Simulation summary

## Cr2 Ge2 Ni2 O9 (P$\bar{3}$c1)
the RPA on the spins' coupling (on r2SCAN+U's orbitals) results
E$_{AFM}$ − E$_{FM}$ (RPA): -46 meV per magnetic atom